First-principles data

When CuLiMg6 in I4/mmm, tetragonal is calculated with r²SCAN, the density is 2.30 g/cm³, the energy above competing phases is 21 meV/atom and the states at Fermi level is 0.28 per eV per atom.